α-cristobalite SiO2(101) surface with 4.9 single silanol groups per nm², surface O atom (bonded to H and Si, and to Hf of the adsorbate; level with the adsorbate-free surface's top heavy atom) beside the adsorbed product of the step O-HfCl3* + tBuOH → O-HfCl2(OtBu)* + HCl (earlier: HfCl4 binds at O-H and loses Cl as HCl), coverage = 0.61/nm2 / r2SCAN on r2SCAN+rVV10 geometries (remark: the product may have lower forms) / Q_Bader of O (ground state): -1.47 e / Q_Bader of O (final state, incl. core-hole charge): -0.90 e